Calculated properties

Within scalar-relativistic Hartree-Fock, a single gas-phase pair of neutral Li and Ar atoms (lowest electronic state found, classical scattering by the repulsive part of the potential, by centre-of-mass energy) (remark: not checked against measurements) is found to have a diffusion cross section at 100 eV of 1.71 Å², a diffusion cross section at 300 eV of 0.742 Å², a diffusion cross section at 1000 eV of 0.275 Å² and a diffusion cross section at 3000 eV of 0.0873 Å².
Within scalar-relativistic r2SCAN, a single gas-phase pair of neutral V and Cr atoms (lowest electronic state found, classical scattering by the repulsive part of the potential, by centre-of-mass energy) (remark: not checked against measurements) is found to have a diffusion cross section at 100 eV of 2.76 Å², a diffusion cross section at 300 eV of 1.76 Å², a diffusion cross section at 1000 eV of 0.984 Å² and a diffusion cross section at 3000 eV of 0.488 Å².
Within scalar-relativistic MP2, a single gas-phase pair of neutral Li and W atoms (lowest electronic state found, classical scattering by the repulsive part of the potential, by centre-of-mass energy) (remark: not checked against measurements; less sure, as one determinant describes the pair poorly) is found to have a diffusion cross section at 100 eV of 2.09 Å², a diffusion cross section at 300 eV of 1.13 Å², a diffusion cross section at 1000 eV of 0.514 Å² and a diffusion cross section at 3000 eV of 0.218 Å².
Within scalar-relativistic PBE0, a single gas-phase pair of neutral B and Mg atoms (lowest electronic state found, classical scattering by the repulsive part of the potential, by centre-of-mass energy) (remark: not checked against measurements) is found to have a diffusion cross section at 100 eV of 1.59 Å², a diffusion cross section at 300 eV of 0.769 Å², a diffusion cross section at 1000 eV of 0.297 Å² and a diffusion cross section at 3000 eV of 0.0963 Å².
Within scalar-relativistic ωB97M-V, a single gas-phase pair of neutral Ni and Nb atoms (lowest electronic state found, classical scattering by the repulsive part of the potential, by centre-of-mass energy) (remark: not checked against measurements) is found to have a diffusion cross section at 100 eV of 3.66 Å², a diffusion cross section at 300 eV of 2.37 Å², a diffusion cross section at 1000 eV of 1.36 Å² and a diffusion cross section at 3000 eV of 0.729 Å².
Within scalar-relativistic CCSD(T), a single gas-phase pair of neutral Al and K atoms (lowest electronic state found, classical scattering by the repulsive part of the potential, by centre-of-mass energy) (remark: not checked against measurements) is found to have a diffusion cross section at 100 eV of 3.37 Å², a diffusion cross section at 300 eV of 1.72 Å², a diffusion cross section at 1000 eV of 0.749 Å² and a diffusion cross section at 3000 eV of 0.316 Å².
a single gas-phase pair of neutral Cl and Ir atoms (lowest electronic state found, classical scattering by the repulsive part of the potential, by centre-of-mass energy) was studied in scalar-relativistic CCSD(T) (remark: not checked against measurements), where its diffusion cross section at 100 eV equals 4.02 Å², its diffusion cross section at 300 eV equals 2.59 Å², its diffusion cross section at 1000 eV equals 1.41 Å² and its diffusion cross section at 3000 eV equals 0.727 Å².
an isolated pair of neutral Rb and Nb atoms (lowest electronic state found, classical scattering by the repulsive part of the potential, by centre-of-mass energy) was studied in scalar-relativistic r2SCAN (remark: not checked against measurements), where its diffusion cross section at 100 eV equals 5.00 Å², its diffusion cross section at 300 eV equals 3.09 Å², its diffusion cross section at 1000 eV equals 1.63 Å² and its diffusion cross section at 3000 eV equals 0.846 Å².
Within scalar-relativistic PBE0, a single gas-phase pair of neutral Ar and Sc atoms (lowest electronic state found, classical scattering by the repulsive part of the potential, by centre-of-mass energy) (remark: not checked against measurements) is found to have a diffusion cross section at 100 eV of 3.58 Å², a diffusion cross section at 300 eV of 2.00 Å², a diffusion cross section at 1000 eV of 0.938 Å² and a diffusion cross section at 3000 eV of 0.413 Å².
Within scalar-relativistic CCSD(T), an isolated pair of neutral Be and Rb atoms (lowest electronic state found, classical scattering by the repulsive part of the potential, by centre-of-mass energy) (remark: not checked against measurements) is found to have a diffusion cross section at 100 eV of 2.45 Å², a diffusion cross section at 300 eV of 1.21 Å², a diffusion cross section at 1000 eV of 0.507 Å² and a diffusion cross section at 3000 eV of 0.193 Å².
an isolated pair of neutral Cr and Cs atoms (lowest electronic state found, classical scattering by the repulsive part of the potential, by centre-of-mass energy) was studied in scalar-relativistic CCSD(T) (remark: not checked against measurements; less sure, as one determinant describes the pair poorly), where its diffusion cross section at 100 eV equals 4.70 Å², its diffusion cross section at 300 eV equals 2.88 Å², its diffusion cross section at 1000 eV equals 1.51 Å² and its diffusion cross section at 3000 eV equals 0.785 Å².
Within scalar-relativistic r2SCAN, a single gas-phase pair of neutral Mg and Ba atoms (lowest electronic state found, classical scattering by the repulsive part of the potential, by centre-of-mass energy) (remark: not checked against measurements) is found to have a diffusion cross section at 100 eV of 4.38 Å², a diffusion cross section at 300 eV of 2.39 Å², a diffusion cross section at 1000 eV of 1.19 Å² and a diffusion cross section at 3000 eV of 0.557 Å².
Within scalar-relativistic LDA, an isolated pair of neutral Os and Pb atoms (lowest electronic state found, classical scattering by the repulsive part of the potential, by centre-of-mass energy) (remark: not checked against measurements) is found to have a diffusion cross section at 100 eV of 5.90 Å², a diffusion cross section at 300 eV of 3.94 Å², a diffusion cross section at 1000 eV of 2.33 Å² and a diffusion cross section at 3000 eV of 1.36 Å².
a single gas-phase pair of neutral Cr and Cu atoms (lowest electronic state found, classical scattering by the repulsive part of the potential, by centre-of-mass energy) was studied in scalar-relativistic LDA (remark: not checked against measurements), where its diffusion cross section at 100 eV equals 3.20 Å², its diffusion cross section at 300 eV equals 1.96 Å², its diffusion cross section at 1000 eV equals 1.04 Å² and its diffusion cross section at 3000 eV equals 0.551 Å².
an isolated pair of neutral Sn and Tl atoms (lowest electronic state found, classical scattering by the repulsive part of the potential, by centre-of-mass energy) was studied in scalar-relativistic MP2 (remark: not checked against measurements), where its diffusion cross section at 100 eV equals 5.85 Å² and its diffusion cross section at 300 eV equals 3.91 Å².
Within scalar-relativistic CCSD(T), an isolated pair of neutral Mn and As atoms (lowest electronic state found, classical scattering by the repulsive part of the potential, by centre-of-mass energy) (remark: not checked against measurements; less sure, as one determinant describes the pair poorly) is found to have a diffusion cross section at 100 eV of 3.76 Å², a diffusion cross section at 300 eV of 2.32 Å² and a diffusion cross section at 1000 eV of 1.19 Å².
an isolated pair of neutral Y and Nb atoms (lowest electronic state found, classical scattering by the repulsive part of the potential, by centre-of-mass energy) was studied in scalar-relativistic LDA (remark: not checked against measurements), where its diffusion cross section at 100 eV equals 4.70 Å², its diffusion cross section at 300 eV equals 3.05 Å², its diffusion cross section at 1000 eV equals 1.67 Å² and its diffusion cross section at 3000 eV equals 0.865 Å².
Within scalar-relativistic MP2, an isolated pair of neutral Pd and Pb atoms (lowest electronic state found, classical scattering by the repulsive part of the potential, by centre-of-mass energy) (remark: not checked against measurements) is found to have a diffusion cross section at 100 eV of 5.74 Å², a diffusion cross section at 300 eV of 3.79 Å² and a diffusion cross section at 1000 eV of 2.18 Å².
a single gas-phase pair of neutral Nb and Ag atoms (lowest electronic state found, classical scattering by the repulsive part of the potential, by centre-of-mass energy) was studied in scalar-relativistic MP2 (remark: not checked against measurements), where its diffusion cross section at 100 eV equals 4.77 Å², its diffusion cross section at 300 eV equals 3.10 Å², its diffusion cross section at 1000 eV equals 1.80 Å² and its diffusion cross section at 3000 eV equals 0.970 Å².
Within scalar-relativistic LDA, a single gas-phase pair of neutral S and Ba atoms (lowest electronic state found, classical scattering by the repulsive part of the potential, by centre-of-mass energy) (remark: not checked against measurements) is found to have a diffusion cross section at 100 eV of 4.70 Å², a diffusion cross section at 300 eV of 2.79 Å², a diffusion cross section at 1000 eV of 1.36 Å² and a diffusion cross section at 3000 eV of 0.654 Å².
a single gas-phase pair of neutral Se and Te atoms (lowest electronic state found, classical scattering by the repulsive part of the potential, by centre-of-mass energy) was studied in scalar-relativistic MP2 (remark: not checked against measurements), where its diffusion cross section at 100 eV equals 5.01 Å² and its diffusion cross section at 300 eV equals 3.14 Å².
a single gas-phase pair of neutral Ar and Pt atoms (lowest electronic state found, classical scattering by the repulsive part of the potential, by centre-of-mass energy) was studied in scalar-relativistic Hartree-Fock (remark: not checked against measurements), where its diffusion cross section at 100 eV equals 4.27 Å², its diffusion cross section at 300 eV equals 2.67 Å², its diffusion cross section at 1000 eV equals 1.48 Å² and its diffusion cross section at 3000 eV equals 0.762 Å².
Within scalar-relativistic MP2, a single gas-phase pair of neutral Mg and Cs atoms (lowest electronic state found, classical scattering by the repulsive part of the potential, by centre-of-mass energy) (remark: not checked against measurements) is found to have a diffusion cross section at 100 eV of 4.36 Å², a diffusion cross section at 300 eV of 2.40 Å², a diffusion cross section at 1000 eV of 1.20 Å² and a diffusion cross section at 3000 eV of 0.558 Å².
a single gas-phase pair of neutral Br and Sn atoms (lowest electronic state found, classical scattering by the repulsive part of the potential, by centre-of-mass energy) was studied in scalar-relativistic ωB97M-V (remark: not checked against measurements), where its diffusion cross section at 100 eV equals 4.98 Å², its diffusion cross section at 300 eV equals 3.13 Å², its diffusion cross section at 1000 eV equals 1.75 Å² and its diffusion cross section at 3000 eV equals 0.912 Å².
Within scalar-relativistic PBE0, a single gas-phase pair of neutral Tc and Lu atoms (lowest electronic state found, classical scattering by the repulsive part of the potential, by centre-of-mass energy) (remark: not checked against measurements) is found to have a diffusion cross section at 100 eV of 4.59 Å², a diffusion cross section at 300 eV of 3.11 Å², a diffusion cross section at 1000 eV of 1.86 Å² and a diffusion cross section at 3000 eV of 1.05 Å².
Within scalar-relativistic LDA, an isolated neutral Sr–Sr atom pair (lowest electronic state found, classical scattering by the repulsive part of the potential, by centre-of-mass energy) (remark: not checked against measurements) is found to have a diffusion cross section at 100 eV of 5.21 Å², a diffusion cross section at 300 eV of 3.11 Å², a diffusion cross section at 1000 eV of 1.59 Å² and a diffusion cross section at 3000 eV of 0.829 Å².
Within scalar-relativistic ωB97M-V, a single gas-phase pair of neutral Na and Cs atoms (lowest electronic state found, classical scattering by the repulsive part of the potential, by centre-of-mass energy) (remark: not checked against measurements) is found to have a diffusion cross section at 100 eV of 3.97 Å², a diffusion cross section at 300 eV of 2.27 Å² and a diffusion cross section at 1000 eV of 1.14 Å².
Within scalar-relativistic PBE0, a single gas-phase pair of neutral He and Zn atoms (lowest electronic state found, classical scattering by the repulsive part of the potential, by centre-of-mass energy) (remark: not checked against measurements) is found to have a diffusion cross section at 100 eV of 1.25 Å², a diffusion cross section at 300 eV of 0.585 Å², a diffusion cross section at 1000 eV of 0.229 Å² and a diffusion cross section at 3000 eV of 0.0831 Å².
Within scalar-relativistic PBE0, a single gas-phase pair of neutral P and Cs atoms (lowest electronic state found, classical scattering by the repulsive part of the potential, by centre-of-mass energy) (remark: not checked against measurements) is found to have a diffusion cross section at 100 eV of 4.73 Å², a diffusion cross section at 300 eV of 2.75 Å², a diffusion cross section at 1000 eV of 1.34 Å² and a diffusion cross section at 3000 eV of 0.633 Å².
a single gas-phase pair of neutral Mn and La atoms (lowest electronic state found, classical scattering by the repulsive part of the potential, by centre-of-mass energy) was studied in scalar-relativistic LDA (remark: not checked against measurements), where its diffusion cross section at 100 eV equals 3.95 Å², its diffusion cross section at 300 eV equals 2.62 Å², its diffusion cross section at 1000 eV equals 1.48 Å² and its diffusion cross section at 3000 eV equals 0.790 Å².
a single gas-phase pair of neutral Xe and Au atoms (lowest electronic state found, classical scattering by the repulsive part of the potential, by centre-of-mass energy) was studied in scalar-relativistic CCSD(T) (remark: not checked against measurements; less sure, as one determinant describes the pair poorly), where its diffusion cross section at 1000 eV equals 2.31 Å² and its diffusion cross section at 3000 eV equals 1.29 Å².
an isolated pair of neutral Ne and Ti atoms (lowest electronic state found, classical scattering by the repulsive part of the potential, by centre-of-mass energy) was studied in scalar-relativistic MP2 (remark: not checked against measurements), where its diffusion cross section at 100 eV equals 2.56 Å², its diffusion cross section at 300 eV equals 1.37 Å², its diffusion cross section at 1000 eV equals 0.655 Å² and its diffusion cross section at 3000 eV equals 0.277 Å².